Q: What does GLLB-SC give for Sb$_{4}$Se$_{3}$Te$_{3}$ (Pm, #6)?
A: The electron effective mass m* is 0.33 mₑ.

Q: What does GGA-PBEsol give for lithium orthovanadate (Pmn2$_{1}$, #31) (pressure: 3 GPa) (remark: doubtful)?
A: The electron effective mass m* is 7.31 mₑ.

Task: estimate the PBE+D3(BJ) result for In3GaSe4 (P3m1) (-1% uniaxial strain along [0001]) (remark: doubtful: the gap is so narrow that the bands may be inverted).
Answer: electron effective mass m* 0.06 mₑ

Q: What does GGA-PBEsol give for K$_{2}$O$_{6}$BrCl (R3m, #160) (+2.4% strain applied along the [1$\bar{1}$00] axis)?
A: The electron effective mass m* is 0.98 mₑ.